the reaction Al(C2H5)Cl2* → Al(C2H5)Cl* + Cl* on Al-terminated θ-CuAl2(001) by optB88-vdW//rev-vdW-DF2 (remark: this method puts whole depositions too far uphill) → ΔE of reaction with adsorbates at infinite separation 0.02 eV
the Σ21 (111) twist grain boundary in fcc Ir by LAK + Landauer transport (remark: the same calculation in r2SCAN missed its lab check) → RA product 0.463 fΩ m², mean electron reflectance 46.2 %, areal Landauer conductance 0.9984 ×10¹⁵ S/m²
layer of adsorbed OH on β-Mo2N(001) with mixed Mo/N termination, slab cell with a surface area of 1.08 nm² by rev-vdW-DF2 → Φ(θ = 12.0 nm⁻²) 5.21 eV, Bader net charge per adsorbed species (mean) at 12.0/nm² -0.50 e, Φ(θ = 13.0 nm⁻²) 4.56 eV, Bader net charge per adsorbed species (mean) at 13.0/nm² -0.52 e, Φ(θ = 14.8 nm⁻²) 5.17 eV, Bader net charge per adsorbed species (mean) at 14.8/nm² -0.50 e
amorphous In-Ga oxide (In:Ga = 1:1), O atom (bonded to 2 In and 2 Ga; 2.51 Å from the defect) at an O vacancy holding one H (charge -1; as H on metal; the missing O was bonded to 3 In and 1 Ga; nearest metals In at 2.0 Å, Ga at 2.1 Å, In at 2.2 Å, In at 2.4 Å and Ga at 3.2 Å) by r2SCAN (remark: not checked against measurements; a learned potential made the glass; it may ionize in a larger cell; metals trap two of the electrons, and in HSE06 such forms are almost never as stable as charge +1; without the cell's charged background, about 0.2 eV higher per unit of positive charge; with the core hole its sign may differ) → O 1s binding energy shift without final-state effects, relative to the O average in the defect-free film 0.49 eV, initial-state O 1s core-level binding energy shift relative to the same atom in the defect-free structure -0.14 eV
the reaction CO* → C* + O* on Ru(10-15) precovered with 8.9 CO per nm², 1.35 nm² cell by harmonic transition-state theory on RPBE//rev-vdW-DF2 (remark: the layer rearranges into a higher form than its reference, and a lower one may exist; the search may have missed a lower arrangement of the layer) → log10 of the forward rate constant in s⁻¹ at 200 °C 0.7, log10 of the forward rate constant in s⁻¹ at 300 °C 2.8, log10 of the forward rate constant in s⁻¹ at 400 °C 4.3, lg(k_rev/s⁻¹) at 300 °C, site-normalised, unit coverages 2.8
single nickel adatom on suspended monolayer GaS without defects by HSE06+rVV10 on r2SCAN+rVV10 geometries (remark: not checked against measurements; a trap on the path costs more to leave) → cross-layer diffusion barrier starting at the landing site 0.78 eV
tetragonal P42/nmc Hf0.5Zr0.5O2 with Ga and Nb substituting 12.5% and 12.5% of the cations, respectively, zero stress, one Hf12Zr12Ga4Nb4O64 special quasirandom structure (SQS) by HSE06 on r2SCAN+rVV10 geometries (remark: the same calculation in r2SCAN+rVV10 missed its lab check; the tetragonal cell is distorted, and is tetragonal only on average) → energy difference from the polar Pca2_1 phase, E − E(Pca2_1) -20.2 meV per formula unit
freestanding (011)-oriented monoclinic HfO2 (P21/c) thin film with a thickness of 8 cation layers, with 1 adsorbed HF per face in a 37 Å² surface unit cell by r2SCAN+rVV10 (remark: the same calculation in HSE06 missed its lab check; sensitive to the arrangement of H; the k-mesh can miss a band edge) → mean bulk-based ionization potential (IP) of the top and bottom surfaces 7.62 eV
an O vacancy in amorphous Ga-Zn oxide (Ga:Zn = 1:1), 32 sampled sites that can trap electrons, Fermi level at the conduction band minimum by r2SCAN (remark: a learned potential made the glass; not checked against measurements) → share of sites most stable in charge state 0 66 %, share of sites most stable in charge state +2 34 %
tetragonal P42/nmc Hf0.5Zr0.5O2 with Al substituting 6.25% of the cation sites and charge-compensating vacancies on 1.56% of the O sites, epitaxially strained to the (111) plane of the polar phase at +2% biaxial strain, in its own lowest-energy orientation, single Hf15Zr15Al2O63 SQS by r2SCAN+rVV10 (remark: this method missed its lab check; the tetragonal cell is distorted, and is tetragonal only on average) → total energy relative to the ferroelectric orthorhombic (Pca2_1) film 5.1 meV per formula unit
Ti–Rb pair (neutral atoms, isolated), lowest state found, referenced to the free atoms by scalar-relativistic CCSD(T) (remark: not checked against measurements) → interatomic potential at 0.9 Å 203.8 eV, interatomic potential at 1 Å 133.2 eV, interatomic potential at 1.1 Å 89.26 eV, interatomic potential at 1.2 Å 60.77 eV, interatomic potential at 1.3 Å 41.71 eV, interatomic potential at 1.4 Å 28.77 eV
hydroxylated α-Al2O3(0001), with 15.3 bridging OH per nm², band of the bend of OH bonded to two Al (the lower in wavenumber of 2 such; one mode per cell) at the reacting site before the step O-H* + SiH3(NSi2H6) → O-SiH3* + disilazane, 1.4 nm² cell by PBEsol (remark: not checked against measurements; less sure, as it couples to atoms that were held; rough, from few k-points) → infrared intensity per cell, sum of the two in-plane polarizations 440 km/mol